Calculated properties

## KLiZnO2 (#156)
DFT (PBEsol) results
elastic Debye temperature: 487.1 K